Computed values

- low-density non-crystalline InGaZnO4 (mass density 5.53 g/cm³), In atom (bonded to 6 O; 2.81 Å from the defect) at interstitial H (charge +1; as a hydroxyl; nearest metals Zn at 2.5 Å, Zn at 2.5 Å, In at 2.8 Å, Zn at 3.4 Å and In at 3.5 Å): r²SCAN (remark: such values missed their lab check, which had only other elements; a learned potential made the glass; the sign means little, as η is near 1) C_Q(¹¹⁵In) -241 MHz, EFG tensor asymmetry 0.98